magnesium tetraboride (Pnma) was studied in derived from HSE06, and from the study of doping limits (r2SCAN+rVV10, against HSE06's band edges), where its Fermi energy range ΔEF between the two doping limits equals 2.45 eV. Within derived from HSE06, and from the study of doping limits (r2SCAN+rVV10, against HSE06's band edges), copper(I) tetrathiophosphate (Pmn2₁) is found to have a Fermi energy range ΔEF between the two doping limits of 2.35 eV. MgZnSn₂As₄ (I4̄) was studied in derived from HSE06, and from the study of doping limits (r2SCAN+rVV10, against HSE06's band edges), where its Fermi energy range ΔEF between the two doping limits equals 1.00 eV. CdZn₂O₃ (Cmc2₁) was studied in derived from HSE06, and from the study of doping limits (r2SCAN, against HSE06's band edges), where its Fermi energy range ΔEF between the two doping limits equals 3.32 eV. Sr3(BO3)2 (R-3c) was studied in derived from HSE06, and from the study of doping limits (r2SCAN+rVV10, against HSE06's band edges), where its Fermi energy range ΔEF between the two doping limits equals 5.21 eV. KSi₃As₃ (Pbam) was studied in derived from HSE06, and from the study of doping limits (r2SCAN, against HSE06's band edges), where its Fermi energy range ΔEF between the two doping limits equals 2.14 eV. K₂CuNbSe₄ (Fddd) was studied in derived from HSE06, and from the study of doping limits (r2SCAN+rVV10, against HSE06's band edges), where its Fermi energy range ΔEF between the two doping limits equals 2.39 eV. Within derived from HSE06, and from the study of doping limits (r2SCAN, against HSE06's band edges), Cu₂MgSnTe₄ (I4̄) is found to have a Fermi energy range ΔEF between the two doping limits of 0.36 eV. CaAsP₂ (P1̄) was studied in derived from HSE06, and from the study of doping limits (r2SCAN, against HSE06's band edges), where its Fermi energy range ΔEF between the two doping limits equals 1.89 eV. BaHfN₂ (P4/nmm) was studied in derived from HSE06, and from the study of doping limits (r2SCAN, against HSE06's band edges), where its Fermi energy range ΔEF between the two doping limits equals 2.77 eV. CuSbSe (Pnma) was studied in derived from HSE06, and from the study of doping limits (r2SCAN+rVV10, against HSE06's band edges), where its Fermi energy range ΔEF between the two doping limits equals 1.23 eV. Within derived from HSE06, and from the study of doping limits (r2SCAN+rVV10, against HSE06's band edges), Cu2GaAlSe4 (I-4) is found to have a Fermi energy range ΔEF between the two doping limits of 1.28 eV. Within derived from HSE06, and from the study of doping limits (r2SCAN, against HSE06's band edges), CuIn₃P₂S₂ (P4̄m2) is found to have a Fermi energy range ΔEF between the two doping limits of 0.82 eV. Sr₅CaO₆ (C2/m) was studied in derived from HSE06, and from the study of doping limits (r2SCAN, against HSE06's band edges), where its Fermi energy range ΔEF between the two doping limits equals 4.84 eV. Within derived from HSE06, and from the study of doping limits (r2SCAN, against HSE06's band edges), Ag₂MgSnTe₄ (I4̄2m) is found to have a Fermi energy range ΔEF between the two doping limits of 0.44 eV. Cu2GaAlS4 (I-4) was studied in derived from HSE06, and from the study of doping limits (r2SCAN, against HSE06's band edges), where its Fermi energy range ΔEF between the two doping limits equals 1.85 eV. Within derived from HSE06, and from the study of doping limits (r2SCAN, against HSE06's band edges), LiSr2ReO6 (I4/m) is found to have a Fermi energy range ΔEF between the two doping limits of 2.91 eV. Within derived from HSE06, and from the study of doping limits (r2SCAN, against HSE06's band edges), MgZnSnO₄ (P4₁22) is found to have a Fermi energy range ΔEF between the two doping limits of 2.65 eV. Within derived from HSE06, and from the study of doping limits (r2SCAN+rVV10, against HSE06's band edges), AgCuInGaTe4 (I-4) is found to have a Fermi energy range ΔEF between the two doping limits of 0.82 eV. CuCdVO4 (Cmcm) was studied in derived from HSE06, and from the study of doping limits (r2SCAN, against HSE06's band edges), where its Fermi energy range ΔEF between the two doping limits equals 1.09 eV. Cd₂TeO₅ (C2/c) was studied in derived from HSE06, and from the study of doping limits (r2SCAN, against HSE06's band edges), where its Fermi energy range ΔEF between the two doping limits equals 1.40 eV. In₅As₃Se₃ (Pmm2) was studied in derived from HSE06, and from the study of doping limits (r2SCAN, against HSE06's band edges), where its Fermi energy range ΔEF between the two doping limits equals 0.95 eV. Ga₂GeSe (I4̄2d) was studied in derived from HSE06, and from the study of doping limits (r2SCAN, against HSE06's band edges), where its Fermi energy range ΔEF between the two doping limits equals 0.92 eV. LaNdTe₃ (Pnma) was studied in derived from HSE06, and from the study of doping limits (r2SCAN+rVV10, against HSE06's band edges), where its Fermi energy range ΔEF between the two doping limits equals 2.10 eV. Cu₂ZnGeTeSe₃ (Cm) was studied in derived from HSE06, and from the study of doping limits (r2SCAN+rVV10, against HSE06's band edges), where its Fermi energy range ΔEF between the two doping limits equals 0.41 eV. Within derived from HSE06, and from the study of doping limits (r2SCAN, against HSE06's band edges), cubic cadmium peroxide is found to have a Fermi energy range ΔEF between the two doping limits of 2.70 eV. zinc telluride was studied in derived from HSE06, and from the study of doping limits (r2SCAN, against HSE06's band edges), where its Fermi energy range ΔEF between the two doping limits equals 2.44 eV. In₂(CN₂)₃ (R3̄c) was studied in derived from HSE06, and from the study of doping limits (r2SCAN, against HSE06's band edges), where its Fermi energy range ΔEF between the two doping limits equals 2.36 eV. Within derived from HSE06+D3, and from the study of doping limits (r2SCAN, against HSE06's band edges), Al₂SiTe (I4̄2d) is found to have a Fermi energy range ΔEF between the two doping limits of 0.97 eV. Within derived from HSE06, and from the study of doping limits (r2SCAN, against HSE06's band edges), In2Ga4O9 (P-3c1) is found to have a Fermi energy range ΔEF between the two doping limits of 3.29 eV. ordered ZnSe₀.₈S₀.₂ (R3m) was studied in derived from HSE06, and from the study of doping limits (r2SCAN+rVV10, against HSE06's band edges), where its Fermi energy range ΔEF between the two doping limits equals 3.04 eV. Within derived from HSE06, and from the study of doping limits (r2SCAN, against HSE06's band edges), ZnSnSbP (Cc) is found to have a Fermi energy range ΔEF between the two doping limits of 1.01 eV.